Computed values

formula, space group, system, method, average outward displacement of the defect's nearest neighbors [angstrom], largest host-atom relaxation distance [angstrom]
C2Hf2N5Ti5, #2, "neutral missing N atom (next to 6 Ti), 28-atom cell", r²SCAN, 0.101, 0.123
Cu2HfSc3, #123, "neutral missing Cu atom, 24-atom cell", r²SCAN, -0.029, 0.064
Cr3Mn2V3, #47, "neutral missing vanadium atom (site 3 of 3), 32-atom cell", r²SCAN, -0.014, 0.048
Co2N (dicobalt nitride), #60, "neutral missing Co atom, 24-atom cell", GGA-PBEsol, 0.064, 0.090
HfRh2Zn, #225, "neutral missing Zn atom, 32-atom cell", r²SCAN, -0.002, 0.026
S5Se2Zn7, #44, "neutral missing S atom (site 3 of 3), 28-atom cell", HSE06, -0.181, 0.582
CN4Nb2Ti3, #107, "neutral missing Nb atom (next to 4 C and 2 N), 50-atom cell", r²SCAN, 0.010, 0.113
BH3Na, #2, "neutral missing H atom (site 3 of 3), 60-atom cell", HSE06, 0.156, 0.156
BeCd2Zn5Te8, R3m, "neutral Te vacancy (site 6 of 8), 48-atom cell", r²SCAN, 0.113, 1.667
RhTa3, #223, "neutral missing Rh atom, 32-atom cell", r²SCAN, -0.003, 0.011
As3SSc8Te4, #166, "neutral As on the Sc site (next to 2 As, 1 S and 3 Te), 32-atom cell", r²SCAN, 0.159, 0.364
GaI4In2Na, #10, "neutral missing Ga atom, 32-atom cell", r²SCAN, 0.183, 0.279
Bi2In5Te, #42, "neutral missing Bi atom, 32-atom cell", r²SCAN, -0.072, 0.156
As2K5Rb, #156, "neutral missing K atom (next to 3 As, 3 K and 3 Rb), 24-atom cell", r²SCAN, -0.234, 0.515
AgGe2La2Pd, #187, "neutral missing Pd atom, 24-atom cell", r²SCAN, 0.050, 0.050
Cu5Sc4Zr, #123, "neutral missing Zr atom, 40-atom cell", r²SCAN, -0.349, 0.350
Mg4RhCu3, P4/mmm, "neutral Rh-on-Cu antisite (site 1 of 3), 32-atom cell", r²SCAN, -0.015, 0.059
Al2Ga3InSb6, #5, "neutral Sb on the Ga site (site 1 of 3), 36-atom cell", r²SCAN, 0.259, 0.417
RbKMnF6, F-43m, "neutral K vacancy, 36-atom cell", r²SCAN, 0.109, 0.119
HgMnO3, #148, "neutral missing Hg atom, 40-atom cell", r²SCAN, 0.032, 0.320
F8OW2, #12, "neutral missing F atom (site 3 of 3), 33-atom cell", r2SCAN+rVV10, 0.148, 1.953
LaSnSe, P4/nmm, "neutral La vacancy, 24-atom cell", r²SCAN, 0.066, 0.224
Al4CN2O, I-42m, "neutral C vacancy, 40-atom cell", r²SCAN, -0.085, 0.140
S8Ta2VW, #156, "neutral missing S atom (site 1 of 8), 36-atom cell", rVV10, 0.194, 0.527
Ga3LaZn, #2, "neutral La on the Zn site, 30-atom cell", r²SCAN, 0.274, 1.013
GeV6W, #200, "neutral W on the vanadium site, 32-atom cell", r²SCAN, 0.015, 0.064
BaY2O4 (barium yttrium oxide), #63, "neutral missing O atom (next to 3 Y), 28-atom cell", r²SCAN, 0.052, 0.068
NiPt, #10, "neutral missing Pt atom (site 2 of 3), 36-atom cell", GGA-PBEsol, -0.058, 0.072
AgAuCuMg3Y3, #143, "neutral Ag on the Mg site, 27-atom cell", r²SCAN, -0.029, 0.107
Ga4Pd3PtSr2, #115, "neutral missing Ga atom (site 3 of 3), 30-atom cell", r²SCAN, -0.043, 0.537
NiPd3Pt4, #12, "neutral Pd on the Pt site (next to 1 Ni, 7 Pd and 4 Pt), 32-atom cell", r²SCAN, 0.003, 0.057
LiCa2NSe, P4/mmm, "neutral Li-on-Ca antisite, 40-atom cell", GGA-PBEsol, -0.012, 0.158